Simulation summary

Q: What does PBE0@PBE give for the (10$\bar{1}$0) facet of Br3 Ca1 Cs1 [P6$_3$/mmc] (d$_{slab}$ = 20.0 Å)?
A: The computed E$_g$^dir is 6.510 eV.

Task: estimate the PBE+D3(BJ) result for a 2D form of Te2 Zr1 [P$\bar{3}$m1] (1-layer slab).
Answer: average nearest-neighbor distance 2.897 Å, thickness excluding van der Waals radii 3.667 Å and lattice constant a 3.885 Å

Q: What does RPBE give for the (010) facet of ordered Hf$_{0.5}$Ti$_{0.5}$Si [Pmc2$_1$] (d$_{slab}$ = 5.1 Å) (remark: doubtful: it includes the strain energy of another functional's geometry)?
A: The surface formation energy is 2.3 J/m^2.

Task: estimate the PBE+D3(BJ) result for 2H-VS2 [P63/mmc].
Answer: magnetic moment 0.3 μB/atom